* cubic PdCu4In (space group F-43m), Sn_In, 1 in every 4 substituted: r2SCAN substitution energy 0.33 eV
* hexagonal ZrPdAg(11-20) slab (space group P6_3/mmc), 4.7-Å-thick slab: r2SCAN surface energy 1.35 J/m2
* trigonal TlGeVCl6 (space group P312), Va_Cl⁰, 27-atom supercell, referenced to the pure elements: HSE06 (remark: doubtful: it includes the strain energy of another functional's geometry) defect formation energy 2.09 eV
* TaFe2Pt (space group I-4m2), (100) surface, 7.4 Å film: PBEsol net moment 0.97 μB/atom
* orthorhombic TaIr (space group Pmma), Pb_Ir (site 2 of 2), 1 in every 12 substituted: OFR2 density of states within about 0.4 eV of the Fermi level 0.731 states/eV per atom
* A15 trivanadium silicide (space group Pm-3n), Mo_Si, 1 in every 8 substituted: rSCAN density of states within about 0.4 eV of the Fermi level 1.063 states/eV per atom
* Pb4Cd3SeTe6 (space group C2/m): PBEsol energy of formation -0.34 eV/atom
* monoclinic LiFeSn2O6(001) slab (space group C2/c), 11.0-Å-thick slab: PBEsol (remark: not the ground state) net moment 0.50 μB/atom